Simulation summary

Formula	Space group	Functional	Result
Br4I2Rb2Te	I4/mmm, no. 139	r²SCAN+rVV10	electron mass (in the ab plane) 0.42 m_e; electron mass (along c) 0.26 m_e
CrKSe4Sn	Pm, no. 6	r²SCAN+rVV10	electron mass (along a) 0.33 m_e; electron mass (along b) 0.52 m_e; electron mass (normal to the ab plane) 3.1 m_e
O8TlV2Y	I-4m2, no. 119	r²SCAN	electron mass (in the ab plane) 2.1 m_e; electron mass (along c) 0.91 m_e
BrHg3ITe2	C2/m, no. 12	r²SCAN+rVV10	electron mass (along b) 0.21 m_e; electron mass (along a) 0.58 m_e; electron mass (along c) 2.8 m_e
F4GeTl2	Fmm2, no. 42	r²SCAN	electron mass (along a) 0.28 m_e; electron mass (along c) 0.61 m_e; electron mass (along b) 2.7 m_e
Br2Sn	Pnma, no. 62	r²SCAN+rVV10	electron mass (along b) 0.30 m_e; electron mass (along c) 1.8 m_e; electron mass (along a) 1.9 m_e
CdNa2O4Si	I-4, no. 82	r²SCAN	electron mass (in the ab plane) 0.46 m_e; electron mass (along c) 0.42 m_e
MnSe4TiV	Cm, no. 8	r²SCAN	electron mass (along b) 0.55 m_e; electron mass (at 29° from [101]) 2.4 m_e; electron mass (at 14° from [10−1]) 25 m_e
Na4GeSe4·14H2O	C2, no. 5	r²SCAN+rVV10	electron mass (at 7° from a) 0.52 m_e; electron mass (along b) 0.70 m_e; electron mass (at 7° from the normal to the ab plane) 0.83 m_e
F6K2Ti	P-3m1, no. 164	r²SCAN	electron mass (in the ab plane) 26 m_e
PtAuF6	C2/c	r²SCAN	electron mass (at 15° from [10−1]) 9.7 m_e; electron mass (along b) 28 m_e; electron mass (at 21° from [101]) 33 m_e
Cu2HgSe2SiTe2	C2, no. 5	r²SCAN+rVV10	electron mass (at 21° from the normal to the ab plane) 0.071 m_e; electron mass (along b) 0.083 m_e; electron mass (at 21° from a) 0.097 m_e
orthorhombic DyFeO3	-	r²SCAN+U	electron mass (along a) 2.1 m_e; electron mass (along c) 5.2 m_e; electron mass (along b) 6.9 m_e
C13H13FO4	P21, no. 4	r²SCAN+rVV10	electron mass (along b) 2.0 m_e; electron mass (at 2° from a) 6.2 m_e
H3LiZn	P21/m, no. 11	r²SCAN+rVV10	electron mass (along b) 0.28 m_e; electron mass (at 17° from [10−1]) 1.6 m_e; electron mass (at 2° from [101]) 2.2 m_e
FO2V	Pnma, no. 62	r²SCAN+rVV10	electron mass (along b) 2.4 m_e; electron mass (along c) 7.6 m_e; electron mass (along a) 13 m_e